Formula, Space group, System, Method, Remark, Result
α-cristobalite SiO2(101) surface with 4.9 single silanol groups per nm², -, "band of the Si-O stretch of OH bonded to Si (mixed with the motion of the slab's own bonds; the lower in wavenumber of 2 such; one mode per cell) at the reacting site after the step O-Ru(C5H5)* + H2O → O-Ru(OH)* + CpH (earlier: RuCp2 binds at O-H and loses Cp as CpH), 1.6 nm² cell", r²SCAN+rVV10, the product may have lower forms, average interatomic distance in the bonds that stretch 1.627 angstrom; longitudinal Cartesian force constant between the bonded atoms 26.9 eV/Å²; proportion of the band due to the named motion 62 %
a-InZnO (In:Zn = 2:1), -, "O atom (bonded to 2 In and 2 Zn at 1.92 to 2.21 Å), defect-free, quenched sample 3", LAK on r²SCAN geometries, such values missed their lab check; a learned potential made the glass, NQCC C_Q for ¹⁷O 1.58 MHz
HfZrO4, Pc, "Cr on Hf's site, polar orthorhombic phase, Hf and Zr in alternate (001) planes, charge -1, spin 3/2, about C1 symmetry, nucleus: O with 1 Cr at 1.94 Å and 2 Zr at 2.02 to 2.17 Å, 1.94 Å from the atom with the most spin", HSE, -, ¹⁷O principal hyperfine coupling constant (smallest in magnitude) -0.05 MHz; intermediate-magnitude principal value of the ¹⁷O hyperfine tensor 0.61 MHz; largest-magnitude principal value of the ¹⁷O hyperfine tensor 6.21 MHz; core correction A1c to the ¹⁷O Fermi-contact hyperfine coupling -0.16 MHz
MgO, Fm-3m, "F on O's site next to Ti on Mg's site, charge 0, spin 3/2, about Cs symmetry, nucleus: F with 3 Mg at 2.00 to 2.04 Å and 1 Ti at 2.28 Å, part of the defect, 2.28 Å from the atom with the most spin", DD-PBE0 on HSE06 geometries, -, Fermi contact hyperfine constant for ¹⁹F 203 MHz; anisotropic ¹⁹F hyperfine constant b (A∥ = a + 2b) -12.6 MHz; Voronoi spin population of the atom 0.117 electrons
"hydroxylated monoclinic HfO2(-111) surface (terminal OH 2.3 nm⁻², bridging OH 2.3 nm⁻²) after OH-to-F substitution of 3.1 nm⁻²", -, "recoil ejection of HfF from the surface, kick along the outward normal to the group HfF as a whole with ligands that it shared with its neighbours, which has 6 Hf-O and 1 F-Hf bonds to the surface and whose Hf lies 2.01 Å below the highest atom, 1.31 nm² cell at 0 K, one trajectory after a recoil of 20.18 eV, the departing fragment being the kicked atoms with any ligands that hung on them, less any that have broken away", r²SCAN molecular dynamics, "may be off, as the trajectory didn't conserve energy well", restoring force on the departing fragment at 135.95 fs -0.23 eV/Å; restoring force on the departing fragment at 177.26 fs 0.89 eV/Å; restoring force on the departing fragment at 242.12 fs -1.72 eV/Å; restoring force on the departing fragment at 305.22 fs 2.62 eV/Å; restoring force on the departing fragment at 385.5 fs 2.40 eV/Å
Co monomer on a monolayer of Ru strained pseudomorphically to Ir(111), -, -, r²SCAN+rVV10, the program warned about an electronic state; the added element's arrangement is assumed, shortest interatomic distance to Ru at the top of the lowest hopping barrier 2.33 angstrom; height above the topmost atom of the clean surface at the saddle point of the lowest-barrier hop 1.80 angstrom; atoms-in-molecules (AIM) charge at the saddle point of the minimum-barrier hop 0.23 e; adatom spin moment magnitude (Hirshfeld) at the lowest-barrier hopping saddle point 2.30 μB
a-GaZnO (Ga:Zn = 5:1), -, "Ga atom (bonded to 4 O at 1.82 to 1.88 Å) (the higher in coupling of 2 such), defect-free, quenched sample 3", r²SCAN with semicore states, such values missed their lab check; a learned potential made the glass, quadrupole interaction constant C_Q of the ⁷¹Ga nucleus 18.3 MHz
"HI adsorbed on the Cl-precovered (4.8 nm⁻²), Si-terminated (112) surface of tetragonal WSi2", -, 1.24 nm² cell, r²SCAN+rVV10//rev-vdW-DF2, the same calculation in rev-vdW-DF2 missed its lab check on clean surfaces, adsorption energy E_ads (negative = bound) -0.18 eV
GaN (gallium nitride), -, "Be_{Ga}-Sn_{Ga} pair, charge 0, atom: Be with 4 N at 1.79 to 1.86 Å, part of the defect", r²SCAN ΔSCF, "such values missed their lab check, which had only other elements", ΔEB(Be 1s) relative to Be_Ga (q = -1) 0.45 eV
cassiterite (tin dioxide), -, "Zn_{Sn}-H_{i} pair, charge 0, spin 1/2, about C1 symmetry, nucleus: Sn with 6 O at 2.01 to 2.07 Å, 4.72 Å from the atom with the most spin", PBEsol on HSE06 geometries, the isotropic part lacks core polarization, a_iso(¹¹⁹Sn) 27.8 MHz; axial component b of the tin-119 hyperfine tensor (A∥ = A_iso + 2b) 0.34 MHz
an O vacancy near the interface of amorphous La2O3 on amorphous HfO2, -, 0.5 Å into the amorphous HfO2 from interface 1, TASK, one site in one model; shallow levels aren't counted; a lower structure may be missing, thermodynamically stable charge state with EF at the valence band maximum of amorphous La2O3 2 e; equilibrium charge state at EF = EC in a-La2O3 -2 e
bixbyite yttrium oxide, -, "Ge_{Y}-Si_{Y} pair, charge 0, C1 symmetry", r²SCAN, -, mean separation of the defect's silicon atom from 4 neighbouring oxygen atoms 1.678 angstrom; net spin magnetic moment 0 μB
SiClN(CH3)2* dissociation into N(CH3)2* + SiCl* on the silicon-terminated (210) surface of HfSi (b < c < a setting), -, -, optB88-vdW//rev-vdW-DF2, not checked against measurements, reaction energy with each species adsorbed separately 0.42 eV
aqueous cleavage of the Si-H bond of Si(OH)3-H by F⁻ with NH4⁺, -, "3 further explicit waters, etchant at 1 mol/L, its parts already together, associative path", DLPNO-CCSD(T)/CBS//B3LYP-D4 plus ωB97M-V/SMD solvation, this method missed its lab check, Gibbs free energy of activation ΔG‡ at 25 °C for the greatest climb from the reactants or any previously reached minimum 80.1 kJ/mol; log10(k_Eyring/s⁻¹) per bond at 25 °C with 1 mol/L pre-associated etchant -1.2
"Ge(100)-(2×1), with one OH and one H on each dimer, and every OH on the same side of the row", -, "band of the Ge-O stretch of O bonded to Ge and Hf (mixed with the Hf-O stretch of O bonded to Ge and Hf; the lower in wavenumber of 2 such; one mode per cell) at the reacting site after the step O-H* + Hf(NMe2)4 → O-Hf(NMe2)3* + HNMe2, 1.3 nm² cell", rev-vdW-DF2, the product may have lower forms, harmonic frequency 311 cm^-1
Cu (copper), Fm-3m, "ordered alloy formed by replacing 1 out of every 16 Cu atoms with As, neutral Cu15As cell of symmetry Im-3m, in tension along [110], other stresses relaxed", r²SCAN, not checked against measurements; earlier instabilities weren't tested, ideal tensile strength (first maximum of the true stress) 4.79 GPa; engineering strain at the peak of the tensile stress–strain curve 7.5 %; solute-induced relative change in the host's ideal strength in tension -11.9 %
a regular Si-Si bond with added 2 H near the interface of SiO2 on Si0.5Ge0.5(001) strained to Si, -, 1.6 Å into the Si0.5Ge0.5 from interface 1, r²SCAN, one site in one model; the passivant doesn't stay bonded at the defect; the defect moves or rebonds away from this site; its rebonding leaves an atom further out short of a bond; its depth differs with its charge; not checked against measurements, "Eb relative to 2 free H atoms (positive if bound), at fixed charge q = +1 3.96 eV"
a-InZnO (In:Zn = 1:3), -, "O atom (bonded to 2 In and 2 Zn; 3.87 Å from the defect) at interstitial H (charge +1; as a hydroxyl; nearest metals Zn at 2.2 Å, Zn at 2.5 Å, In at 2.7 Å, In at 2.8 Å and Zn at 2.8 Å)", r²SCAN, "not checked against measurements; a learned potential made the glass; without the cell's charged background, about 0.2 eV higher per unit of positive charge; with the core hole its sign may differ", O 1s BE shift (initial state only) vs. mean O BE of the defect-free film 0.51 eV; initial-state chemical shift of the O 1s XPS binding energy from the same atom's defect-free value 0.07 eV
"GaN (wurtzite), Mg content 25% and Sn content 25% of cation sites", -, "stress-free, one quasi-random Ga24Mg12Sn12N48 cell, uniform polarization reversal through the layered hexagonal structure", r²SCAN+rVV10, not checked against measurements, "ΔEsw (switching barrier) 281.0 meV per formula unit; energy of the polarization-reversed state with respect to the starting state, for a fixed dopant arrangement 5.6 meV per formula unit; switched charge density along c divided by two (Ps) 121.5 μC cm⁻²"
silicon vacancy (V_Si) in the vicinity of the Si(111)-Si3N4 interface, -, "0.7 Å into the Si from interface 1, at a site bonded to 1 N + 3 Si", r²SCAN, one site in one model; the defect moves or rebonds away from this site; includes a wider rearrangement of the stack; the same calculation in HSE06 missed its lab check, thermodynamic charge-state transition energy (+2/+1) from the top of the silicon valence band 0.12 eV
a-GaZnO (Ga:Zn = 1:5), -, "Ga atom (neighbours O at 1.83, 1.85 and 1.90 Å; H at 1.65 Å; nearest metal Ga at 3.09 Å; 1.65 Å from the defect) at an O vacancy holding one H (charge +1; as H on metal; the missing O was bonded to 1 Ga and 2 Zn; nearest metals Ga at 1.8 Å, Zn at 1.9 Å, Zn at 2.4 Å, Zn at 3.3 Å and Zn at 3.6 Å)", HSE06 ΔSCF on r²SCAN geometries, "not checked against measurements; a learned potential made the glass; without the cell's charged background, about 0.2 eV higher per unit of positive charge", Ga 2p core-level binding energy shift relative to the Ga average in the defect-free film 0.46 eV
amorphous In-Zn oxide (In:Zn = 1:5), -, "O atom (bonded to 2 In and 2 Zn at 1.98 to 2.29 Å), defect-free, quenched sample 5", LAK on r²SCAN geometries, such values missed their lab check; a learned potential made the glass, NQCC C_Q for ¹⁷O -2.67 MHz
CdTe (cadmium telluride), -, "Bi_{Cd} defect, charge +1, atom: Te with 3 Cd at 2.88 Å and 1 Bi at 3.02 Å, 3.0 Å from the defect", r²SCAN ΔSCF, "such values missed their lab check, which had only other elements", Te 3d core-electron binding energy shift (ΔCEBE) relative to the pristine lattice 0.31 eV; Te 3d initial-state CLS vs. defect-free bulk 0.52 eV; final-state relaxation contribution to the Te 3d BE shift from the perfect-lattice value -0.21 eV
beta-gallium oxide, -, "Si_{Ga}-Zn_{Ga} pair, charge +1, spin 1/2, on the Ga site with 4 O at a mean 1.84 Å and the Ga site with 4 O at a mean 1.84 Å, about C1 symmetry, nucleus: Ga with 4 O at 1.82 to 1.87 Å, 3.25 Å from the atom with the most spin", PBEsol on HSE06 geometries, the isotropic part lacks core polarization, ⁶⁹Ga isotropic hyperfine coupling -26.9 MHz; axial hyperfine coupling constant b of ⁶⁹Ga (with A∥ = a + 2b) 0.75 MHz
SrF2(111), -, "reaction Sr* + TMEDA(g) → Sr(TMEDA)* (TMEDA = tetramethylethylenediamine) at a top Sr atom (originally bonded to 7 F), 1.29 nm² cell", r²SCAN+rVV10, not checked against measurements, reaction energy ΔE for taking up the ligand -0.98 eV
surface reaction CH3OH_ads → CH3O_ads + H_ads on Mo(110) with 10.7 × 10¹⁴ cm⁻² of preadsorbed O, -, 1.12 nm² cell, optB88-vdW//rev-vdW-DF2, not checked against measurements; the layer rearranges into a lower form than its reference; the layer has a lower arrangement that the search missed, reaction energy with each species adsorbed separately -1.26 eV
a-InZnO (In:Zn = 5:1), -, "O atom (bonded to 1 In and 3 Zn; 2.91 Å from the defect) at two interstitial H from a split H2 (charge 0; as one H on metal and a hydroxyl; the metals nearest to either H are In at 1.8 Å, Zn at 2.3 Å, In at 2.6 Å, In at 2.8 Å and In at 3.2 Å)", r²SCAN, "such values missed their lab check; a learned potential made the glass; the sign means little, as η is near 1", NQCC C_Q for ¹⁷O -1.56 MHz; EFG asymmetry parameter η 0.99
IrSi (iridium monosilicide), Pnma, "P_{i} defect, most stable site, P taken from P2 gas", r²SCAN+rVV10 on rescaled r²SCAN geometries, "not checked against measurements; the lowest interstitial has a host atom off its site, which may take a high barrier to reach; in the undisturbed crystal it would dissolve less, bind to vacancies more strongly and perhaps move faster", energy of solution ΔE_sol (ZPE not included) 0.86 eV; ZPE-corrected solution energy (ZPE from r2SCAN) 0.91 eV
subsurface interstitial O under the Co/Si-terminated CoSi(100) surface, -, "the most weakly bound atom of an adsorbed layer of 10.3 O atoms/nm² (8 per cell), with the others left on the surface, most stable site up to 2.15 Å deep", rev-vdW-DF2, "this method missed its lab check on pure metals; reference state: metastable, as a structure with a displaced host atom lies lower", ΔE relative to on-surface O 1.22 eV
a-InGaO (In:Ga = 1:1), -, "Ga atom (bonded to 4 O at 1.81 to 1.88 Å) (the higher in coupling of 2 such), defect-free, quenched sample 7", r²SCAN with semicore states, such values missed their lab check; a learned potential made the glass, quadrupole interaction constant C_Q of the ⁷¹Ga nucleus 20.4 MHz
bare monoclinic ZrO2(-111), -, "ordered monolayer of the carboxylic acid C7H5F9O2 (R-COOH → RCOO* + H*, R = 1H,1H,2H,2H-perfluorohexyl, H* on a surface anion)", r²SCAN+rVV10 on rev-vdW-DF2 geometries, this kind of calculation missed its lab check, packing density with the lower energy per molecule (2.25 vs. 3.38) 2.25 molecules/nm²
bare bixbyite In2O3(111), -, "ligand transfer O* + SiF4 → O-SiF3* + F*, which hands F to a top In atom (originally bonded to 5 O), 1.78 nm² cell", transition-state theory on rev-vdW-DF2//r²SCAN+rVV10, not checked against measurements; a higher saddle may lie on the way; the ligand ends on another atom; the saddle covers only a later part of the step, log10 of the rate constant (s⁻¹) from the adsorbed state at 150 °C 8.4; log10 of the rate constant (s⁻¹) from the adsorbed state at 250 °C 9.4; log10 of the rate constant (s⁻¹) from the adsorbed state at 350 °C 10.0